## chlorine substituting for oxygen in amorphous indium gallium oxide with In:Ga = 1:5
r2SCAN meta-GGA results
remark: a learned potential made the glass; not checked against measurements
SD over sites of the energy of incorporation from ½Cl2 into an existing oxygen vacancy (charge 0 before, +1 after, Fermi level at the conduction band edge): 0.46 eV

## chlorine substituting for oxygen in amorphous indium zinc oxide with In:Zn = 1:2
r2SCAN meta-GGA results
remark: a learned potential made the glass; not checked against measurements; the sites that gave a value needn't be typical
SD over sites of the energy of incorporation from ½Cl2 into an existing oxygen vacancy (charge 0 before, +1 after, Fermi level at the conduction band edge): 0.45 eV
SD over sites of the energy of incorporation from ½Cl2 into an existing oxygen vacancy (charge +2 before, +1 after, Fermi level at the conduction band edge): 1.01 eV

## F on O's site in amorphous Ga-Zn oxide (Ga:Zn = 1:1)
HISS results
remark: a learned potential made the glass; not checked against measurements
SD over sites of the energy of incorporation from ½F2 into an existing oxygen vacancy (charge 0 before, +1 after, Fermi level at the conduction band edge): 0.41 eV
SD over sites of the energy of incorporation from ½F2 into an existing oxygen vacancy (charge +2 before, +1 after, Fermi level at the conduction band edge): 0.60 eV

## chlorine substituting for oxygen in amorphous indium gallium oxide with In:Ga = 2:1
HISS results
remark: a learned potential made the glass; not checked against measurements; only 4 of 8 sites gave a value; the sites that gave a value needn't be typical
SD over sites of the energy of incorporation from ½Cl2 into an existing oxygen vacancy (charge +2 before, +1 after, Fermi level at the conduction band edge): 0.63 eV

## a-InGaZnO (In:Ga:Zn = 2:3:1) with one O atom replaced by Cl
HSE06 (relaxed in HSE06) results
remark: a learned potential made the glass; not checked against measurements; the sites that gave a value needn't be typical
SD over sites of the energy of incorporation from ½Cl2 into an existing oxygen vacancy (charge +2 before, +1 after, Fermi level at the conduction band edge): 0.49 eV